Calculated properties

TiGeTe$_{4}$ (space group Cmc2$_{1}$, orthorhombic) by rev-vdW-DF2 => magnetization M 0.00 Bohr magnetons per atom
Ta$_{3}$Te$_{2}$ (space group P$\bar{3}$m1, trigonal) by r2SCAN+D4 => density ρ 11.47 g cm⁻³, density of states at the Fermi energy 0.537 per eV per atom